Within r²SCAN, Al3Sc (space group Pm-3m) (L12 structure, under a constant hydrostatic pressure of 8 GPa, in tension along [100], other stresses relaxed, stress and strain counted from the hydrostatic state) (remark: past the first instability in r2SCAN) is found to have a σ_true (tension, ε = 17.5%) of 22.5 GPa, a σ_true (tension, ε = 20%) of 23.9 GPa, a σ_true (tension, ε = 22.5%) of 25.1 GPa, a σ_true (tension, ε = 25%) of 26.0 GPa, a σ_true (tension, ε = 27.5%) of 26.6 GPa and a σ_true (tension, ε = 30%) of 26.9 GPa.

An H on metal at interstitial H (charge -1) in amorphous Ga-Zn-O with Ga:Zn = 2:1 was studied in r²SCAN (remark: such values missed their lab check, which had only other elements; a learned potential made the glass; some sites include a lasting rearrangement of the glass; most sites probably have a lower form), where its mean absolute value of C_Q(H-2) over the 13 sites bonded to 1 Ga plus 1 Zn equals 0.067 MHz and its mean ²H abs(C_Q), 3 sites bonded to 2 Zn equals 0.065 MHz.

the gas-phase reaction Hf(MeCp)2(CH3)2 + Si(OH)(NH2)3 → Hf(OSi(NH2)3)(MeCp)(CH3)2 + MeCpH (second reactant: a molecular model of a silanol on nitride; surface modeled: silicon nitride; MeCpH: 1-methylcyclopentadiene) was studied in ωB97X-D3(BJ) (remark: the new group bends back onto the metal, which a surface may not allow), where its Hf-O distance (new bond, first product) equals 2.03 angstrom, its Mayer bond order (MBO) of the newly formed Hf–O bond in the first product equals 0.85 and its partial atomic charge (Hirshfeld) on Hf in product 1 equals 0.62 e.

the second intermediate in the aqueous oxidation of the Si-Si bond of Si(OH)3-SiH2PH2 (a cluster model of phosphorus-doped silicon) by peracetic acid (3 further explicit waters, etchant at 1 mol/L, multistep oxidation; at this point: adduct) was studied in B3LYP-D4/C-PCM, where its distance between the central Si and the leaving Si equals 2.360 angstrom.

A defect pair of Hf-site Mg and O-site F in polar orthorhombic HfO2 (space group Pca21) (charge 0, spin 1/2, on the O site with 3 Hf at a mean 2.10 Å, about C1 symmetry, nucleus: O with 3 Hf at 2.05 to 2.14 Å, 2.76 Å from the atom with the most spin) was studied in PBEsol on HSE06 geometries (remark: this charge is never the stable one; the electron may be partly the host's own), where its ¹⁷O hyperfine coupling (A_xx + A_yy + A_zz)/3 equals -3.94 MHz, its A_dip(¹⁷O) (A∥ = A_iso + 2A_dip) equals -4.64 MHz, its ¹⁷O C_Q equals 2.01 MHz and its spin-up minus spin-down electron count in the atom's Voronoi cell equals 0.027 electrons.

Within r²SCAN, a Ga atom (bonded to 4 O at 1.81 to 1.88 Å) (the highest in coupling of 3 such) in amorphous In-Ga-Zn oxide (In:Ga:Zn = 1:2:1) (defect-free, quenched sample 6) (remark: such values missed their lab check; a learned potential made the glass) is found to have a ⁷¹Ga quadrupole coupling C_Q (eQV_zz/h) of 21.0 MHz and an EFG asymmetry parameter η of 0.08.

Within r²SCAN, TaAl3 (space group I4/mmm) (D022 structure, under a constant hydrostatic pressure of 8 GPa, in tension along [001], other stresses relaxed, stress and strain counted from the hydrostatic state) is found to have a transverse strain ε_[100] under an applied tensile strain of 1% of -0.2 %, a transverse strain ε_[100] under an applied tensile strain of 2.5% of -0.4 %, a transverse strain ε_[100] under an applied tensile strain of 5% of -0.7 %, a transverse strain ε_[100] under an applied tensile strain of 7.5% of -1.0 %, a transverse strain ε_[100] under an applied tensile strain of 10% of -1.3 % and a transverse strain ε_[100] under an applied tensile strain of 12.5% of -1.5 %.

An O atom (bonded to 2 In, 1 Ga and 1 Zn at 1.98 to 2.25 Å) in In-Ga-Zn oxide (amorphous, 3:2:1 metal atomic ratio) (defect-free, quenched sample 5) was studied in HSE06 on r²SCAN geometries (remark: such values missed their lab check; a learned potential made the glass; the sign means little, as η is near 1), where its oxygen-17 quadrupolar coupling C_Q equals -2.13 MHz.

Within r²SCAN, Li-doped rocksalt Zn0.67Mg0.33O with 4.17% cation substitution and charge-compensating vacancies on 2.08% of the oxygen sites (stress-free, one quasi-random Zn30Mg16Li2O47 cell) (remark: the same calculation in r2SCAN+rVV10 missed its lab check) is found to have a total energy relative to the wurtzite structure of 33.4 meV per formula unit.

Within r²SCAN, an O atom (bonded to 2 Ga and 1 Zn; 2.41 Å from the defect) at an O vacancy holding two H (charge +2; as one H on metal and a hydroxyl; the missing O was bonded to 3 Ga; nearest metals Ga at 1.9 Å, Ga at 2.0 Å, Ga at 2.1 Å, Zn at 3.0 Å and Ga at 3.1 Å) in amorphous Ga-Zn-O with Ga:Zn = 5:1 (remark: such values missed their lab check; a learned potential made the glass) is found to have an oxygen-17 quadrupolar coupling C_Q of 5.28 MHz and an EFG asymmetry parameter η of 0.64.

Within LDA, the polar Pca2₁ phase of HfO2 with 3.12 cat.% Ba and 6.25 cat.% Ta (stress-free, one quasi-random Hf29Ta2BaO64 cell, lowest unconstrained path found for polarization reversal in 32 formula units) (remark: not checked against measurements) is found to have a ferroelectric switching barrier of 51.0 meV per formula unit.

Within LAK with a full core hole on r²SCAN geometries, an O atom (neighbours Ga at 1.87 Å (which has 4 O), Zn at 1.95 Å (4 O), Zn at 2.01 Å (4 O), Zn at 2.05 Å (4 O)) in amorphous Ga-Zn oxide (Ga:Zn = 1:2) (defect-free, quenched sample 1, 1 eV broadening, energy scale calibrated to ZnO's measured peak) (remark: not checked against measurements; a learned potential made the glass) is found to have an O K-edge XANES peak height (absolute cross section, peak 1 of 2) of 1.17 Mb and a σ_abs at O K-edge peak 2 of 2 of 0.40 Mb.